Simulation summary

Formula  Space group  Case  Theory  me* [m_e]
ordered Mg0.75Zn0.25O  Pm-3m, No. 221  -4.5% uniaxial strain along [111], other dimensions held  DFT (PBE)  0.28